First-principles data

Crystal, Symmetry, Theory, Remark, Result
Sc2Pt2Al, C2/c, r2SCAN meta-GGA, -, reflectance at a wavelength of 450 nm 42 %; reflectance at a wavelength of 550 nm 47 %; reflectance at a wavelength of 633 nm 54 %; reflectance at a wavelength of 650 nm 55 %
strontium metaantimonate, P6_3/mcm, r2SCAN meta-GGA, -, in-plane (ab) hole effective mass 3.6 m0; hole effective mass along the c axis 1.3 m0
Al3TiN4, Pm-3m, r2SCAN meta-GGA, -, Al 3p partial density of states at the Fermi level per eV per Al atom 0.002; Ti 3d partial density of states at the Fermi level per eV per Ti atom 1.10; N 2p partial density of states at the Fermi level per eV per N atom 0.031
Ni5PdS8, F-43m, r2SCAN meta-GGA, -, computed band gap Eg 0.00 eV
Cs3RbMo2S8, P-3m1, HSE06 hybrid DFT, -, computed Eg^dir 2.65 eV; computed energy gap including spin-orbit interaction 2.59 eV
neodymium orthoantimonate, P2_1/c, r2SCAN meta-GGA, 4f levels left out, hydrostatic pressure coefficient of the energy gap 35.5 meV/GPa; computed change in band gap per unit volumetric strain -5.46 eV; computed hydrostatic deformation potential of the lowest direct gap (dE/d ln V) -5.16 eV; incompressibility K 154 GPa
Sc3RuZn8, P3m1, r2SCAN meta-GGA, -, mean Bader basin volume V_Bader of Sc 11.7 Å3; mean Bader basin volume V_Bader of Ru 21.4 Å3; mean Bader basin volume V_Bader of Zn 16.2 Å3
CsKTcO4, P2_1/m, r2SCAN meta-GGA, -, ΔEf -1.83 eV atom⁻¹
Sr2CuAg, P2_1/m, r2SCAN meta-GGA, "metallic, and in good metals electrons carry most of the heat", "Pugh's ratio B/G 1.95; longitudinal sound velocity 3.24 km/s; transverse elastic wave velocity vt 1.79 km/s; average sound speed v_avg 1.99 km/s; ΘD 191 K; κph,min 0.39 W/m·K"
SrCu4As2, R-3m, r2SCAN meta-GGA, -, Cu 3d PDOS per atom integrated over occupied states 9.8; DOS-weighted average of E − EF over occupied Cu 3d states -3.19 eV; As 4s PDOS per atom integrated over occupied states 1.7; DOS-weighted average of E − EF over occupied As 4s states -11.67 eV; As 4p PDOS per atom integrated over occupied states 4.4; DOS-weighted average of E − EF over occupied As 4p states -3.76 eV
CaNi5Si2, Immm, r2SCAN meta-GGA, -, energy width ΔE of the hyperbolic window 0.00 eV; interband ε2 averaged over 800–2500 nm 44
YPd2Ga, Pnma, r2SCAN meta-GGA, -, mean net atomic charge of Y from Bader analysis 1.76 e; mean net atomic charge of Pd from Bader analysis -0.93 e; mean net atomic charge of Ga from Bader analysis 0.09 e